Computed values

| formula | space group | functional | remark | net magnetic moment μ [Bohr magnetons per atom] |
|---|---|---|---|---|
| NaCaBiMoO6 | P21 | r2SCAN | - | 0.00 |
| Sc12ReCo2Si2Sb | Immm | r2SCAN | the magnetic order is undecided | 0.00 |
| trigonal Mg3Nb6O11 | P-3m1 | r2SCAN+rVV10 | - | 0.00 |
| rhombohedral aluminum monotelluride | R3m | HSE06+D3 | - | 0.00 |
| hexagonal TlZr4Te5 | P-6m2 | r2SCAN+rVV10 | - | 0.00 |
| monoclinic K2MgSnO4 | P2/c | HSE06 | - | 0.00 |
| orthorhombic yttrium tritelluride | Cmcm | r2SCAN+rVV10 | - | 0.00 |
| orthorhombic HoIrSb | Pnma | r2SCAN | 4f moments left out | 0.00 |
| BaRh2P4 | I4/mmm | r2SCAN | - | 0.00 |
| hexagonal InW3Te3 | P63/m | r2SCAN+rVV10 | - | 0.00 |
| trigonal BiAlTeO6 | P-31c | HSEsol | - | 0.00 |
| SrB5C2N2H3 | Cmc21 | r2SCAN | - | 0.00 |
| triclinic TcSi7Se8S7F | P1 | r2SCAN+rVV10 | - | 0.17 |
| orthorhombic Zn3CoO4 | Pmn21 | r2SCAN+U | - | 0.00 |
| monoclinic In3Ti8O17 | C2/m | r2SCAN | the magnetic order is undecided | 0.04 |
| Al6TeO12 | R-3 | r2SCAN | - | 0.00 |
| hexagonal CaAuSb | P63mc | r2SCAN | - | 0.00 |
| NaSbO3·H2O | C2/m | r2SCAN+rVV10 | - | 0.00 |
| cubic Zr6TaAlC8 | Fm-3m | r2SCAN | - | 0.00 |
| cubic PaCo2Zn | Fm-3m | r2SCAN | - | 0.31 |
| Cs2MgSiTe4 | P2/c | r2SCAN+rVV10 | - | 0.00 |
| rhombohedral BaPdCl6 | R-3 | r2SCAN | - | 0.00 |
| orthorhombic RbIn(CO3)(OH)2 | Cmcm | r2SCAN+rVV10 | - | 0.00 |
| triclinic SrCaPrSbO6 | P-1 | r2SCAN | 4f moments left out | 0.00 |
| tetragonal Ti2W | I4/mmm | r2SCAN | - | 0.35 |
| tetragonal CrNb2SiO10 | P-4 | r2SCAN+rVV10 | - | 0.00 |
| orthorhombic NbRuBe | Pmma | r2SCAN | - | 0.00 |
| orthorhombic LiB4 | Cmmm | r2SCAN | - | 0.00 |
| cubic Mn2WSi | Fm-3m | r2SCAN | - | 0.00 |
| orthorhombic antiperovskite Ca3PN | - | r2SCAN | - | 0.00 |
| tetragonal Ba3Cu2Sc2O5Te2 | I4/mmm | HSE06 | - | 0.00 |
| tetragonal Fe7Rh2Al | P4/mmm | PBEsol | - | 1.76 |